DFT results

Calculations on NaCuMnTe2 in Fdd2 with a study of an altermagnet's splitting in HSE06 (with r2SCAN's k-mesh correction) yield a mean AM spin splitting at the HSE06 level of 0.086 eV. With a test of r2SCAN+U's magnetic order (no splitting calculated), we obtain for lithium iron chromium oxide (Li3Fe2Cr2O8) in C2/m a mean AM spin splitting at the HSE06 level of 0.000 eV.